Within HISS, the O2 interstitial in amorphous Ga2O3 (relative to O2 gas with EF at the conduction band minimum, for a void-adjacent site whose q = 0 configuration is triplet O2 with neither O metal-bound) (remark: a learned potential made the glass; not checked against measurements, and a related check on crystals missed; without dispersion; one site in one model) is found to have an E_f (q = 0) of 0.91 eV, an E_f (q = -1) of -1.03 eV and an E_f (q = -2) of -2.49 eV. zirconium-alloyed rutile TiO2 containing 1 Zr in place of Ti per 8 formula units (coherent (101) epilayer on MoO2 substrate, SG P1, ideal rutile crystal axes, single domain, 0 K, const. strain) was studied in DFT-LDA (remark: the same calculation in r2SCAN+rVV10 missed its lab check; for one orientation of the dopants; the cell is polar, so this may be a frozen ferroelectric's response; undoped rutile TiO2 comes out much too soft), where its out-of-plane differential permittivity averaged over fields from −1 to +1 MV/cm equals 145, its P_ind normal to the film (E = 1 MV/cm, stiffer sense) equals 12.65 μC cm⁻² and its energy-storage density W at 1 MV/cm normal to the film in the stiffer sense equals 6.39 J/cm³.